{"formula": "C4Mo2SiZr", "sg": "P3m1, no. 156", "xc": "TM", "ΔEf [eV per atom]": 0.1}
{"formula": "AgCl4Cs2F2Tl", "sg": "I4/mmm, no. 139", "xc": "DFT-PBEsol", "largest normal-mode wavenumber at the simulation cell's Brillouin-zone center [cm⁻¹]": 355.4}
{"formula": "InN3W", "sg": "P21/m, no. 11", "xc": "PET-MAD-S 1.6 (machine-learned potential)", "remark": "without LO-TO splitting", "maximum zone-center phonon frequency (no LO-TO splitting) [cm⁻¹]": 939}
{"formula": "CuIrZn4", "sg": "P4/mmm, no. 123", "xc": "DFT-r2SCAN", "calculated band gap [eV]": 0.0}
{"formula": "sulvanite-type Cu3TaTe4", "xc": "DFT (LDA)", "remark": "doubtful: it includes the strain energy of another functional's geometry", "ΔEf [eV per atom]": -0.2}
{"formula": "AsCoNi", "sg": "P4/nmm, no. 129", "xc": "DFT-r2SCAN", "mean atomic volume [Å3/atom]": 12}
{"formula": "Cu2Se4SnZn", "sg": "I-42m, no. 121", "case": "uniaxially strained by -1.6% along [110]", "xc": "DFT-PBEsol", "total energy per atom referenced to zero strain [meV/atom]": 1.256, "uniaxial stress (+ tensile, − compressive) [GPa]": -1.122}
{"formula": "BeSTe3Zn3", "sg": "R3m, no. 160", "xc": "DFT-HSE06", "mean atomic volume [Å3/atom]": 25}